[hybrid DFT (HSE06)] K2AsPH2 in P1: theoretical band gap = 2.46 eV
[DFT (PBEsol)] Hf2Cu2Ga in P4/mbm, Ge substituting for Ga, 1 in 6: ΔE_sub = -0.19 eV
[DFT (r2SCAN)] Zr3VIn2C2 in P3m1, no. 156, (11-20) surface plane, 8.1 Å film: mean nearest-neighbor separation = 2.321 Å, distance between the top and bottom atomic planes of the slab = 6.757 Å, min. internuclear distance = 1.934 Å
[hybrid DFT (HSE06)] Mg5ZnO6 in P4/mmm, no. 123, substitutional In on the Zn site, 1 in 4: theoretical max. energy gap near EF = 3.756 eV, theoretical energy separation between the highest filled and lowest empty states = 0.000 eV